Calculated properties

crystal & space group & case & method & remark & volume change [%] \\
\hline
In₂GaNAs₂ & P3m1 & under 4.5 GPa & PBE & - & -6.798 \\
CdZnS₂ & P4̄m2 & under 3 GPa & PBEsol & - & -3.880 \\
GeSi₅ & P3m1 & under 1 GPa & PBEsol & - & -1.077 \\
HfSiO₄ & P3̄m1 & under 1 GPa & PBE & - & -1.033 \\
LaYPt₄Ga₄ & P4mm & under 8 GPa & PBEsol & - & -4.973 \\
Sr2HfTiO6 & P4/mmm & at 3 GPa & PBEsol & - & -1.597 \\
Li₂PbTiO₄ & I4̄m2 & under 6 GPa & PBE & - & -4.901 \\
GeBi2S2Te2 & I-4m2 & at 2 GPa & r²SCAN & - & -3.705 \\
L10 MnNi & P4/mmm & under 12 GPa & PBE & doubtful: the run may have ended in a false, metastable or unconverged electronic or spin state & -6.729 \\
PbTiN2 & R-3m & at 6 GPa & PBE & - & -3.513 \\
BaCaF2Cl2 & R-3m & at 2 GPa & PBE & - & -6.641 \\
B82 Ni₂In & - & under 4.5 GPa & r²SCAN & - & -2.672 \\
Na₂S & P6₃/mmc & under 8 GPa & PBE & - & -17.77 \\
A7 Sb & - & under 4.5 GPa & PBEsol & - & -7.860 \\
Ba₂TiPbO₆ & P4/mmm & under 5 GPa & PBE & - & -3.619 \\
MoWP2I2 & P-6m2 & at 4 GPa & PBE+D3(BJ) & - & -4.789 \\
Zr₃TiO₈ & P4̄m2 & under 2 GPa & PBEsol & - & -1.059 \\
NbMoS₃Se & P3m1 & under 0.5 GPa & r2SCAN+D3(BJ) & - & -1.102 \\
beta-ZrNCl & - & under 4.5 GPa & PBE+D3(BJ) & - & -6.805 \\
In₃Al₄P₃As₄ & R3m & under 4.5 GPa & PBEsol & - & -5.554 \\
YAgOSe & R3m & under 12 GPa & PBEsol & - & -11.31 \\
MoReS₄ & P6̄m2 & under 1 GPa & rev-vdW-DF2 & - & -2.338 \\
In₂AlGaAs₄ & P3m1 & under 6 GPa & PBEsol & - & -7.714 \\
Hf₂Zr₃O₁₀ & R3̄m & under 2 GPa & PBE & - & -0.808 \\
Pb₂HfZrO₆ & P4/mmm & under 9 GPa & PBEsol & - & -4.526 \\
Ag2CuSn & P3m1 & at 2.5 GPa & PBE & - & -3.050 \\
NaBiS2 & P4/mmm & at 1 GPa & r²SCAN & - & -1.559 \\
GaAlNP & R3m & under 2.5 GPa & PBE & - & -2.354 \\
Mg₃ZnO₄ & R3̄m & under 3 GPa & PBEsol & - & -1.719 \\
Mo₃Sb₂ & R3̄m & under 9 GPa & r²SCAN & - & -5.730 \\
SnSi₄C₅ & P3m1 & under 6 GPa & PBE & - & -2.963 \\
RuNiSi₄ & R3̄m & under 3 GPa & PBEsol & - & -1.740 \\